Computed values

Compound; Symmetry; System; Functional; Remark; Maximum local spin moment [μ_B]
In5Al3P7As; R3m; neutral In vacancy (site 2 of 5), 64-atom cell; PBEsol; -; 0.352
gamma-MnO2; C2/m; (001) surface, 19.6 Å thick layer; MS0; not the ground state; 2.749
InAl4P2As3; Cm; neutral As vacancy (site 3 of 3), 30-atom cell; TASK; -; 0.104
1T-VS2; P-3m1; -; HSE06+D3(BJ); -; 1.255
AgCsTeS3; P2_1/c; Mg_Ag center, 1 in every 4 substituted; TASK; -; 0.109
NiCo3Ru2; P3m1; (11-20) surface, 3.9 Å thick layer; HSEsol; -; 2.217
InCrO2; R-3m; -; vdW-DF2; doubtful: the moment doesn't fit the electron count, so bands are partly filled on this k-mesh; 2.770
Mo3ZrS5Te3; P3m1; Te_S× center (site 2 of 5), periodic cell with 36 atoms; HSEsol; -; 0.310
Ru2SrO6; P-31m; Os_Ru center, 1 in every 6 substituted; r²SCAN; doubtful; 1.575
SnFeCu2S4; P-42m; -; HSEsol; -; 3.429
Mn2SCl2; C2/m; -; optB88-vdW; -; 4.265
Cu2Ag2TeO6; -; (010) thin film, about 9 Å thick, orientation given in the ordered crystal's axes, with cobalt in place of the outermost copper; HSE06; -; 2.559
MnSrBa2O6; Fm-3m; -; HSE06; -; 2.914
monoclinic FeAsO4; P21/c; Ni substituting for Fe, 1 in 8; r²SCAN; not the ground state; 3.976
CuFeBr3I; P1; Se substituting for Br (site 2 of 3), 1 in 12; PBEsol; -; 3.502
InMnCsCl6; P312; (11-20) surface, 13.1 Å thick layer; r2SCAN+rVV10; -; 4.579